Computed values

compound  symmetry  case  functional  result
CaZn  Pm-3m, No. 221  -  PET-OMat-S (machine-learned potential)  G_Hill 21.46 GPa; isotropic Young's modulus in the Voigt–Reuss–Hill (VRH) scheme 52.05 GPa; elastic stiffness coefficient c11 52.51 GPa; elastic stiffness coefficient c12 19.09 GPa; elastic stiffness coefficient c44 25.37 GPa; Poisson's ratio (Hill) 0.213
Co3Ni2Cu2  R3m, No. 160  -  PBEsol  net magnetic moment μ 0.83 μB/atom
Sc3GaAl2N6  Cm, No. 8  uniaxial strain ε = -0.8% along [001]  BLYP  hole eff. mass (directional harmonic avg.) 0.624 m0
Pt5Cu  P-62m, No. 189  shear strain of +1.8% between the [0001] and [1-100] directions  MEAM (force field)  strain energy per atom 0.806 meV atom⁻¹; shearing stress 0.966 GPa
YbNiIn2  Cmcm, No. 63  uniaxial strain ε = -1% along [010]  HSE06  calculated E_gap 0.00 eV
CoFeAs  P4/nmm  -  PET-OMat-S (machine-learned potential)  bulk modulus B_0 129 GPa
AuInSe2  R-3m, No. 166  -  rev-vdW-DF2  DOS within ~0.2 eV of E_F 0.140 states/eV per atom
WTiNb2O8  Cm, No. 8  -  PET-OMat-S (machine-learned potential)  G_Hill 50.83 GPa; isotropic Young's modulus in the Voigt–Reuss–Hill (VRH) scheme 137.0 GPa; Poisson's ratio (Hill) 0.348; polycrystalline longitudinal sound velocity 6.283 km/s; polycrystalline transverse sound velocity 3.034 km/s; Debye temperature from elastic constants 424.6 K
VPd6In  P4/mmm  -  PBEsol  net magnetic moment μ 0.02 μB/atom
α-CdP2  -  pressure: 4 GPa  HSE06  effective mass of electrons 0.47 m0
Ga6N2P3Sb  Pm, No. 6  -  SCAN  DOS within ~0.4 eV of E_F 0.083 states/eV per atom
YGaSnSi  P4/mmm  +1% biaxial strain in the (110) plane  r²SCAN+D3(BJ)-ATM  strain energy per atom 1.878 meV atom⁻¹; average in-plane stress (tensile positive) 1.412 GPa